DFT results

Crystal & Symmetry & System & Functional & Remark & Sn 3d initial-state CLS (binding-energy scale, perfect-crystal reference) of one atom at a distance of 1.8 Å from the defect centre [eV] & Sn 3d initial-state CLS (binding-energy scale, perfect-crystal reference) of one atom at a distance of 3.8 Å from the defect centre [eV] & Sn 3d initial-state CLS (binding-energy scale, perfect-crystal reference) of one atom at a distance of 4.5 Å from the defect centre [eV] & Sn 3d initial-state CLS (binding-energy scale, perfect-crystal reference) of one atom at a distance of 4.7 Å from the defect centre [eV] & Sn 3d initial-state CLS (binding-energy scale, perfect-crystal reference) of one atom at a distance of 5.2 Å from the defect centre [eV] \\
\hline
alpha-SnO & P4/nmm & Y on Sn's site next to Y on Sn's site, charge 0 & r²SCAN & such values missed their lab check, which had only other elements & -0.08 & -0.05 & -0.12 & 0.15 & -0.06 \\